Computed values

[MS1] Cs3Au2Br (P4/mmm), (110) surface plane, 8.9 Å film: surface energy σ = 0.14 J/m^2
[DFT (r2SCAN)] ordered In0.8Ga0.2Te0.8Se0.2 (Imm2): average volume per atom = 28.4 Å³ per atom
[r²SCAN+D4] KBiSeTe (R3m), (11-20) surface plane, 4.4 Å film: surface energy σ = 0.28 J/m^2
[DFT-PBEsol] YbHg2, slab cut parallel to the (11-20) plane, about 10 Å thick, with Mg for the outermost Hg (remark: doubtful): density of states within about 0.2 eV of the Fermi energy = 1.637 states/eV per atom
[DFT-PBEsol] copper(II) orthovanadate (P-1), germanium dopant on a vanadium site, 1 in 4 (remark: doubtful: two programs disagree under PBEsol): density of states within about 0.4 eV of the Fermi energy = 0.318 states/eV per atom, total magnetic moment per cell = 2.953 μ_B
[EAM (force field)] ZrTaAg (P4/nmm): lowest zone-center optical phonon frequency (negative if imaginary) = 72.49 cm^-1
[r²SCANh] Ca3PClI2 (P4/mmm): average volume per atom = 31.5 Å³ per atom
[MACE-MPA-0 (machine-learned potential)] Ta2NbMo2S10 (Cm) (remark: doubtful: it includes the strain energy of another functional's geometry): heat of formation = -0.97 eV per atom
[DFT-PBEsol] V4MoPt5 (P4/mmm): heat of formation = -0.53 eV per atom
[DD-PBE0] ordered SnGe0.5Si1.5N4 (Cm), carbon dopant on a nitrogen site (site 1 of 6), 1 in 16: calculated widest band gap in the vicinity of the Fermi level = 1.084 eV, total magnetic moment per cell = 1 μ_B, maximum local spin moment = 0.284 μ_B
[r²SCAN+D3(BJ)] Zr2Sn2PtS10 (P-3m1), scandium dopant on a zirconium site, 1 in 6: ΔE_sub = 0.55 eV
[hybrid DFT (HSE06)] Mg2GaGe (P2_1/m): calculated band gap = 0.00 eV